First-principles data

| Formula | Case | Theory | Effective coordination number around Tm | Average bond length of Tm [Å] | Effective coordination number around Hf | Average bond length of Hf [Å] | Effective coordination number around O | Average bond length of O [Å] |
|---|---|---|---|---|---|---|---|---|
| Pca2₁ HfO2 with 6.25% Tm on cation sites, compensated by vacancies on 1.56% of O sites | zero pressure, one Hf30Tm2O63 SQS | r²SCAN+rVV10 | 6.3 | 2.235 | 6.7 | 2.129 | 3.4 | 2.132 |